AgNiAsBr (R3m), at 3 GPa by DFT-PBE -> cell parameter a 3.495 Å, unit cell dimension c 21.93 Å, density 6.901 g/cc, mean nearest-neighbour distance 2.492 Å, smallest first-neighbour distance of nickel 2.381 Å, longest Ni–X distance (X = first-shell neighbor) 2.556 Å
ordered Mg0.5Zn0.5O (#12) by MACE-MPA-0 (machine-learned potential) -> ΔEf -2.14 eV atom⁻¹
ordered Cd0.5Zn0.5Ga2O4 (#216) by SevenNet-0 (machine-learned potential) -> shear modulus (VRH average) 54.03 GPa, Young's modulus (Voigt–Reuss–Hill average) 146.1 GPa, elastic constant C11 204.6 GPa, elastic constant C12 144.0 GPa, elastic constant C44 79.54 GPa
BaPbTi2O6 (#38) by DFT-r2SCAN -> electron band mass 0.84 m₀
Al4PAs3 (Pmm2), +3% biaxial strain in the (001) plane by DFT-PBEsol -> strain energy per atom 12.96 meV/atom, average in-plane stress (tensile positive) 3.039 GPa
Cd3S2Te (#139) by r2SCAN+rVV10 -> calculated energy band gap 0.00 eV
TaHfSe4 (#187), in the unit cell of TaMoSe4 by PBE+D3(BJ) -> mean nearest-neighbour distance 2.599 Å, average nearest-neighbor distance at the 6-coordinate Hf site 2.620 Å
SiSe2 (silicon diselenide) (#152), biaxially strained by -0.5% in the (0001) plane by DFT-PBEsol -> lowest Γ-point phonon frequency excluding acoustic modes (imaginary reported as negative) 34.96 1/cm
RuNiGeSi (#4) by DFT-PBEsol -> cell parameter a 4.633 Å, b lattice parameter 4.635 Å, unit cell dimension c 4.694 Å, density 8.582 g/cc, mean nearest-neighbour distance 2.398 Å, conventional unit cell angle β 90.41 degrees
ordered Cd0.4Zn0.6O (#160), biaxially strained by -1.5% in the (10-10) plane by DFT-PBE -> unit cell dimension c 41.94 Å, density 5.960 g/cc, mean nearest-neighbour distance 2.022 Å, smallest first-neighbour distance of oxygen 1.958 Å, longest O–X distance (X = first-shell neighbor) 2.216 Å, strain component in the direction normal to (10-10) 1.807 %
BiSbS3, sheet, +1.5% biaxial strain in its plane by HSE06@PBE (remark: doubtful) -> electron affinity (EA) 5.30 eV
CaAu2In (#225) by AM05 -> near-Fermi-level density of states (DOS, window half-width ≈ 0.2 eV) 0.367 states/eV per atom, average vF 9.980 10⁵ m/s